Calculated properties

C3BrN (P21/m, #11), pressurized to 4 GPa by rev-vdW-DF2 -> average volume per atom 14.9 Å³ per atom
Rb3ScF6 (Fm-3m, #225) by rSCAN -> average volume per atom 19.6 Å³ per atom
CsSnBiBr6 (P-31c, #163) by PBEsol -> average volume per atom 42.8 Å³ per atom
Al6AsP5 (Cm, #8), -2% strain applied along the [001] axis by r2SCAN -> average volume per atom 20.6 Å³ per atom
NbNi4 (I4/m, #87) by r2SCAN+rVV10 -> average volume per atom 11.6 Å³ per atom
La2PtBi2 (P63/mmc, #194) by SevenNet-l3i5 (machine-learned potential) -> average volume per atom 31.3 Å³ per atom
HfZr4N5 (I4/mmm), +1.2% biaxial strain in the (001) plane by PBEsol -> average volume per atom 11.9 Å³ per atom
TiMoCo6 (Fm-3m, #225) by PET-OMat-S (machine-learned potential) -> average volume per atom 11.4 Å³ per atom